First-principles data

## Mg3ZnO4 in P4/mmm, Al on Mg's site, site 1a at 0 0 0, in the growth that favours it most
r2SCAN with HSE06 band edges results
energy of defect formation with the Fermi level at the gap centre: 0.19 eV

## MgZnTe2 in I-42d, antisite zinc on the magnesium sublattice (Zn(Mg)), in the growth environment that most promotes this defect
r2SCAN+rVV10 with HSE06 band edges results
energy of defect formation with the Fermi level at the gap centre: 0.03 eV

## BeSiAsP in Cc, oxygen dopant on a phosphorus site (O(P)), in the growth environment that most promotes this defect
r2SCAN with HSE06 band edges results
energy of defect formation with the Fermi level at the gap centre: 3.30 eV

## KNbS2 in P63/mmc, S vacancy, in the growth that favours it most
r2SCAN with HSE06 band edges results
energy of defect formation with the Fermi level at the gap centre: 1.92 eV